First-principles data

Formula  Symmetry  Case  Functional  Remark  Result  observed
Gd₂CF₂  P-3m1, #164  -  r2SCAN  -  one-dimensional rms displacement of Gd atoms at 0 K 0.031 Å; one-dimensional rms displacement of C atoms at 0 K 0.061 Å; one-dimensional rms displacement of F atoms at 0 K 0.060 Å  -
Th2Co17  R-3m  -  r²SCAN with spin–orbit coupling  -  MCA constant 1.15 MJ/m³; E_MCA 0.10 meV per magnetic atom; μ₀H_K 2.3 T; magnetic hardness parameter κ 0.95; theoretical (BH)_max 317 kJ/m³  magnetic anisotropy constant = -0.53 MJ/m³ (298 K)
Y₃Ir₂Au  P4/mmm, #123  Au-197 Mossbauer data  r2SCAN  -  electric quadrupole splitting at the gold nucleus 0.37 mm/s; EFG tensor eigenvalue Vzz for Au 3.44 ×10²¹ V/m²; EFG asymmetry (Au) 0.00  -
CsVSe₂S  P-1, #2  -  HSE06  -  calculated Eg^dir 1.60 eV  -
La2AuGa12  P4/nbm  -  r2SCAN  -  unsigned quadrupole coupling constant (QCC) of Au 85.7 MHz; highest ν_NQR(Au) 42.9 MHz  -
MnFe₃  P6₃/mmc, #194  -  r²SCAN with spin–orbit coupling  -  MCA constant -0.24 MJ/m³; E_MCA -0.018 meV per magnetic atom  -
CrNi2Ir  P4/mmm  193Ir Mössbauer spectrum  r2SCAN  -  electric quadrupole splitting at the iridium nucleus -0.96 mm/s; EFG tensor eigenvalue Vzz for Ir -6.24 ×10²¹ V/m²; EFG asymmetry (Ir) 0.00  -
Rb2Hg2TeO6  C2/m  -  r2SCAN  -  unsigned quadrupole coupling constant (QCC) of Hg 297 MHz; highest ν_NQR(Hg) 153 MHz  -
amorphous Al0.9Si0.1O1.55 on InSb  -  -  r2SCAN  a learned potential made the glass; this method failed its lab check  density of the insulating layer 2.859 g/cm3; ε∞ of the gate dielectric 2.587  -
pyrophyllite dehydroxylate (Al₂Si₄O₁₁)  -  at 300 K  r²SCAN+rVV10  -  four-phonon share of heat-carrying phonon scattering in per cent 13; 100 × κC/(κP + κC) 6  -
BaAl₄O₇  Pmn2₁, #31  -  r2SCAN  signs depend on the cell's orientation  SHG coefficient d33 -0.06 pm/V; SHG coefficient d31 -0.06 pm/V  -
Co2NiInC  P4/mmm  -  r²SCAN with spin–orbit coupling  -  Co orbital magnetic moment (spin quantization axis along c) 0.042 μ_B  -
vanadium pentoxide (V2O5)  Cc, #9  -  r2SCAN  -  vibrational entropy at 50 K 11.2 J/(mol K)  -
VCoAs  Pnma, #62  -  r2SCAN  -  maximum spin wave speed c_max 61 km s⁻¹; min. magnon speed 25 km s⁻¹  -
LaAu₂As₂  I4/mmm, #139  -  r2SCAN  -  EFG tensor eigenvalue Vzz for Au 4.59 ×10²¹ V/m²; EFG asymmetry (Au) 0.00  -
CuHgPO₄  C2/m, #12  -  r2SCAN  -  unsigned quadrupole coupling constant (QCC) of Hg 388 MHz; highest ν_NQR(Hg) 200 MHz  -
Ta₄FeRh  P4/mcc, #124  -  r²SCAN with spin–orbit coupling  -  Ta orbital magnetic moment (spin quantization axis along c) -0.019 μ_B; Rh orbital magnetic moment (spin quantization axis along c) 0.006 μ_B  -
Ir₂AlB₂  I4/mmm, #139  Ir-193 Mossbauer data  r2SCAN  -  electric quadrupole splitting at the iridium nucleus -2.03 mm/s; EFG tensor eigenvalue Vzz for Ir -13.1 ×10²¹ V/m²; EFG asymmetry (Ir) 0.00  -
BaIr₆Al₁₂  R-3m, #166  -  r2SCAN  -  EFG tensor eigenvalue Vzz for Ir -9.23 ×10²¹ V/m²; EFG asymmetry (Ir) 0.68  -
IrV₃O₉  C2/c, #15  vanadium antisite on the iridium site, in the growth that favours it most  r²SCAN with HSE06 band edges  -  ΔEf(q = 0) with the Fermi energy at the VBM 0.09 eV  -
HfNiPtZn  I-4m2  -  r2SCAN  -  EFG tensor eigenvalue Vzz for Hf -0.26 ×10²¹ V/m²; unsigned quadrupole coupling constant (QCC) of Hf 21.2 MHz; highest ν_NQR(Hf) 4.55 MHz  -
MnPO₄·H₂O  C2/c, #15  -  r²SCAN+U  -  square root of the a-axis mean-square displacement of Mn at 298 K 0.071 Å; r.m.s. amplitude of vibration of manganese parallel to the b axis at 298 K 0.072 Å; rms displacement of Mn along c at 298 K 0.070 Å; square root of the a-axis mean-square displacement of H at 298 K 0.158 Å; r.m.s. amplitude of vibration of hydrogen parallel to the b axis at 298 K 0.158 Å; rms displacement of H along c at 298 K 0.158 Å  -
Sc2Fe3Al  R-3m  -  r²SCAN with spin–orbit coupling  -  Fe orbital magnetic moment (spin quantization axis along c) 0.052 μ_B; Fe orbital magnetic moment (spin quantization axis along a) 0.044 μ_B  -
barium zirconate  R-3c, #167  substitutional vanadium impurity at the zirconium site  r²SCAN with HSE06 band edges  -  zero-phonon line energy E_ZPL for capture of a hole by the defect with charge 0 2.56 eV; reorganization energy for hole capture by the q = 0 defect 0.94 eV; ⟨ħω⟩ (h⁺ capture, initial q = 0) 70 meV; lower bound on the HR factor for hole capture at charge 0 13.5; classical activation energy for non-radiative capture of a hole by the defect with charge 0 0.70 eV; luminescence band maximum for radiative capture of a hole by the defect with charge 0 1.62 eV  -
SrCa2Ge  Cmcm  -  r2SCAN  -  net magnetization 0.0 μ_B/atom  -
Hf3IrPd2Al3  P-62m  -  r2SCAN  -  unsigned quadrupole coupling constant (QCC) of Al 0.276 MHz; highest ν_NQR(Al) 0.076 MHz  -
SrNiN  P42/mmc  -  r2SCAN  -  net magnetization 0.0 μ_B/atom  -
sulfur trioxide  P2₁/c, #14  at 300 K  r²SCAN+rVV10  -  four-phonon share of heat-carrying phonon scattering in per cent 18; 100 × κC/(κP + κC) 5  -
Ho(CH₃ON)₂(HCO₂)₃  C2, #5  -  r2SCAN  -  square root of the a-axis mean-square displacement of Ho at 298 K 0.083 Å; r.m.s. amplitude of vibration of holmium parallel to the b axis at 298 K 0.098 Å; rms displacement of Ho along c at 298 K 0.093 Å; square root of the a-axis mean-square displacement of C at 298 K 0.143 Å; r.m.s. amplitude of vibration of carbon parallel to the b axis at 298 K 0.143 Å; rms displacement of C along c at 298 K 0.132 Å  -
MnPd₃Cu₄  I4/mmm, #139  -  r²SCAN with spin–orbit coupling  -  MCA constant -0.033 MJ/m³; E_MCA -0.022 meV per magnetic atom  -
SrHf₄(AsO₄)₆  R-3, #148  at 300 K  r2SCAN  -  ω at 50% κph accumulation 46 cm^-1; ω at 90% κph accumulation 197 cm^-1  -
Sr2PtAgSn2  Pmc21  -  r2SCAN  -  EFG tensor eigenvalue Vzz for Pt 15.2 ×10²¹ V/m²; EFG asymmetry (Pt) 0.23  -